Calculated properties

r²SCAN+rVV10 gives F6 Rb1 Sn2 Tl1 (P1, #1) a formation energy per atom of -2.48 eV atom⁻¹.
HSE06 gives KPbNbTcO6 (F-43m) a total magnetic moment per atom of 0.00 μ_B/atom.
r2SCAN gives As2 Cu2 Y1 (P4/nmm, #129) a V/N of 17.4 Å³/atom.
r2SCAN gives Au9 Y1 (P4/m, #83) a compression modulus of 132 GPa.
r2SCAN gives Al3 Ta2 Zn1 (P6$_{3}$/mmc, #194) a compression modulus of 166 GPa.
r²SCAN+rVV10 gives Be1 I4 Mg1 (I4$_{1}$/a, #88) a formation energy per atom of -0.88 eV atom⁻¹.
r2SCAN gives MoOsIr (P2/m) a compression modulus of 361 GPa.
r²SCAN+rVV10 gives Ba1 Bi1 Li1 (P4/nmm, #129) a total magnetic moment per atom of 0.00 μ_B/atom.
PBE predicts that F6 Na1 Rb2 Y1 (Fm$\bar{3}$m, #225) has a G of 18.4 GPa and an E-modulus of 46 GPa.
r2SCAN gives Al1 Co1 La3 (R3, #146) a formation energy per atom of -0.09 eV atom⁻¹.
r2SCAN gives Sr3Cu2O7 (I4/mmm) a largest local moment of 0.08 Bohr magnetons, a saturation magnetization of 0.02 T, an abs(P(E$_{F}$)) of 37 % and an E(lowest non-FM order) − E(FM) of 15 meV per magnetic atom.
PBEsol predicts that B10 Mn3 (C2/m, #12) has a formation energy per atom of -0.34 eV atom⁻¹.
r2SCAN gives BaNi2Pb (P4mm) (remark: the magnetic order is undecided) a total magnetic moment per atom of 0.31 μ_B/atom.
r2SCAN gives Br6 Ca1 Cs2 Ni1 (P$\bar{6}$m2, #187) a V/N of 34.5 Å³/atom.
optB86b-vdW predicts that Ac4 Bi4 Cs1 La1 S2 (P$\bar{3}$m1, #164) has a formation energy per atom of -1.34 eV atom⁻¹.
r²SCAN+U+rVV10 predicts that Cl9 Cs3 Mg1 Mn2 (R3m, #160) has a largest local moment of 4.47 Bohr magnetons, a saturation magnetization of 0.00 T and an E(lowest non-FM order) − E(FM) of -12 meV per magnetic atom.
r²SCAN+D4 gives Bi1 F9 Xe1 (P1, #1) a total magnetic moment per atom of 0.00 μ_B/atom.
r²SCAN+D3 gives Li2 Na1 O4 V1 (I$\bar{4}$2m, #121) a theoretical density of 2.88 g cm⁻³ and a ΔE vs. competing phases of 4 meV per atom.
HSEsol gives Cd1 Cu2 Hf1 Te4 (Pma2, #28) a formation energy per atom of -0.55 eV atom⁻¹.
r²SCAN+U predicts that Cu1 Ni1 O6 Te2 (P2$_{1}$/c, #14) has a V/N of 11.9 Å³/atom.
r2SCAN gives CsSrOsO4 (P4/nmm) a theoretical density of 7.12 g cm⁻³ and an E$_{coh}$ per atom of 5.05 eV atom⁻¹.
r2SCAN gives Li2CaGeO4 (Pc) a theoretical density of 3.23 g cm⁻³ and an E$_{coh}$ per atom of 4.96 eV atom⁻¹.
r2SCAN gives WNiSi (Cmcm) a calculated band gap E$_{g}$ of 0.00 eV.
HSE06 predicts that Cs3 Ta1 Te4 (I$\bar{4}$3m, #217) has a calculated minimum vertical gap between the valence and conduction bands of 2.22 eV.